DFT results

| Compound | Symmetry | System | Functional | Remark | Result |
|---|---|---|---|---|---|
| cubic Laves phase ScAl2 | - | - | GGA-PBEsol | - | speed of sound (longitudinal, polycrystalline) 7.875 km/s; vt (polycrystal) 4.890 km/s; Debye temperature ΘD from the average sound velocity 614.8 K |
| layered LiCoO2 | - | uniaxial [0001] strain of +1.5% | LDA | - | calculated bandgap energy 0.95 eV |
| orthorhombic PdCuSn8 | C222 | - | GGA-PBE | - | volume per atom 24.8 Å³ per atom |
| orthorhombic CoWP | Pnma | uniaxial [010] strain of -0.5% | CHGNet 0.3.0 (machine-learned potential) | doubtful: it relaxed to a cell whose proportions differ from the given one's by over 8% | ΔE vs. the undeformed cell 0.019 meV per atom; axial stress under uniaxial loading (tensile positive) -0.197 GPa |
| cubic GeSn5N8 | F-43m | uniaxial ε_[001] = +3%, ε⊥ = 0 | GGA-PBEsol | doubtful: the gap is so narrow that the bands may be crossed or inverted | calculated bandgap energy 0.06 eV |
| monoclinic Ti2IrPtSi4 | Pm | uniaxial [010] strain of -0.5% | GGA-PBE | - | calculated bandgap energy 0.00 eV |
| monoclinic Zn2GeSiN4 | P2_1 | - | LDA | - | Zn-site bond length averaged over the 4 nearest neighbours 2.014 Å |
| hexagonal HgZnTe2 | P6_3mc | - | GGA-PBE | - | lowest optical-branch frequency at the BZ center (negative for an imaginary mode) 19.61 1/cm |